r2SCAN gives YIrSi (space group Pnma) a theoretical VBM–CBM gap of 0.00 eV. When it is measured, the band gap is 0 eV (a metal, no gap).
DD-RSH-CAM gives Ho3ScO6 (space group R-3) (remark: 4f levels left out) a theoretical VBM–CBM gap of 7.48 eV.
HSE06 predicts that GaO6TaTi (space group P42nm, No. 102) has a theoretical VBM–CBM gap of 3.51 eV.
HSE06 gives calcium metavanadate (space group C2/m, No. 12) a theoretical VBM–CBM gap of 4.44 eV.